| Crystal | Space group | Method | Remark | Result |
|---|---|---|---|---|
| monoclinic Fe3Ni7 | C2/m, No. 12 | r2SCAN | - | volume 11 Å³ per atom |
| hexagonal CeMn3B2 | P6/mmm, No. 191 | PET-OMat-S (machine-learned potential) | without LO-TO splitting | top optical phonon 614 cm⁻¹ |
| AcFeO6I | P312 | HSE06 | doubtful: it includes the strain energy of another functional's geometry | energy of formation -1.6 eV per atom |
| hexagonal HfSiC2 | P63mc, No. 186 | r2SCAN | - | mean electron mass 0.35 electron masses |